{"formula": "orthorhombic Sc4RhAu3", "sg": "Pmmm", "xc": "r2SCAN", "minimum scandium–rhodium bond distance d_min [Å]": 2.80, "minimum scandium–gold bond distance d_min [Å]": 2.86}
{"formula": "hexagonal CuTaS2", "sg": "P63/mmc", "xc": "r2SCAN", "minimum copper–sulfur bond distance d_min [Å]": 2.15, "minimum tantalum–sulfur bond distance d_min [Å]": 2.47}